With r²SCAN, we obtain for substitutional Fe on the Si site at the C core of the basal 30° Shockley partial dislocation in silicon carbide (P6_3mc) (4H polytype, Burgers vector 1/3⟨1-100⟩, line along ⟨11-20⟩, glide plane (0001), core structure: glide set, with its core atoms paired along the line, one defect per 12.3 Å of line) (remark: an electronic state is unsure) a distance from Fe to its nearest atom (at the core, charge -1) of 2.01 Å, a Löwdin charge of Fe (at the core, charge -1) of 1.10 e, a Hirshfeld moment of Fe (at the core, charge -1) of 2.71 μB, a distance of its best site from the core's centre (charge -1) of 1.5 Å and an excess Voronoi volume of its best site in the clean core (charge -1) of 11.6 %.